DFT results

We ran r2SCAN+rVV10 on antipolar orthorhombic Pbca ZrO2 with a neodymium cation fraction of 6.25% and a compensating oxygen-vacancy concentration of 1.56% of O sites (clamped to the polar phase's (001) plane at 0% biaxial strain, in its own lowest orientation, one quasi-random Zr30Nd2O63 cell) and found that its effective coordination number around Nd is 6.5, its mean bond length around Nd is 2.351 angstrom, its effective coordination number around Zr is 6.7, its mean bond length around Zr is 2.151 angstrom, its effective coordination number around O is 3.4 and its mean bond length around O is 2.155 angstrom. When Nd-doped polar orthorhombic HfO2 (Pca2₁) with Nd on 6.25% of cation sites and charge-compensating vacancies on 1.56% of O sites ((001) film at 0% biaxial strain, one quasi-random Hf30Nd2O63 cell) is calculated with r2SCAN+rVV10, the effective coordination number around Nd is 6.5, the mean bond length around Nd is 2.344 angstrom, the effective coordination number around Hf is 6.6, the mean bond length around Hf is 2.129 angstrom, the effective coordination number around O is 3.3 and the mean bond length around O is 2.134 angstrom.